First-principles data

We ran rev-vdW-DF2 on the band of the Si-O stretch of OH bonded to Hf and Si (mixed with the Si-O stretch of OH bonded to Ga and Si; one mode per cell) at the reacting site after the step Ga-O-H* + HfCl4 → Ga-O-HfCl3* + HCl (earlier: GaMe3 binds at O-H and loses Me as CH4, then H2O replaces the grafted group's Me with OH, releasing CH4 (twice)) on α-cristobalite SiO2(101) with a single-silanol density of 4.9 nm⁻² (1.6 nm² cell) (remark: not checked against measurements; the product may have lower forms) and found that its infrared band strength per cell for out-of-plane polarisation is 81 km/mol.
We ran CCSD(T)//ωB97X-D3(BJ) on the gas-phase ion-pair formation e⁻ + P(NMe2)2 → P(NMe2)⁻ + NMe2⁺ (rearranged) + e⁻ (remark: not checked against measurements) and found that its minimum energy thermochemically required for the reaction at 0 K is 7.86 eV.